Q: What does DFT-r2SCAN give for the 193Ir Mössbauer spectrum of orthorhombic Ir4CoFe (space group Cmc2_1)?
A: The mean isomer shift against Ir metal is 0.45 mm/s.

Q: What does DFT-r2SCAN give for the 193Ir Mössbauer spectrum of tetragonal Ir4Sr2GeAs3 (space group P-4m2)?
A: The mean isomer shift against Ir metal is -0.41 mm/s.

Q: What does DFT-r2SCAN give for the 193Ir Mössbauer spectrum of monoclinic PtIr4La8 (space group C2/m)?
A: The mean isomer shift against Ir metal is 3.53 mm/s.

Task: estimate the DFT-r2SCAN result for the 193Ir Mössbauer spectrum of tetragonal Ir4MgLa2Sb3 (space group P-4m2).
Answer: mean isomer shift against Ir metal -0.47 mm/s

Task: estimate the DFT-r2SCAN result for the 193Ir Mössbauer spectrum of tetragonal Ir3RhHf4 (space group I4/mmm).
Answer: mean isomer shift against Ir metal 1.72 mm/s

Task: estimate the DFT-r2SCAN result for the 193Ir Mössbauer spectrum of tetragonal Ir3CoV4 (space group I4/mmm).
Answer: mean isomer shift against Ir metal 1.57 mm/s

Task: estimate the DFT-r2SCAN result for the 193Ir Mössbauer spectrum of tetragonal Ir3RuSc4 (space group I4/mmm).
Answer: mean isomer shift against Ir metal 1.18 mm/s

Task: estimate the DFT-r2SCAN result for the 193Ir Mössbauer spectrum of Ba2Rh2Ir3B4 (space group Fmmm).
Answer: mean isomer shift against Ir metal 0.67 mm/s